Simulation summary

compound & theory & remark & static dielectric constant ε$_0$ \\
\hline
amorphous (La$_{0.75}$Y$_{0.13}$Al$_{0.12}$)$_2$O$_3$ & DFT (r2SCAN) & a learned potential made the glass & 22.368 \\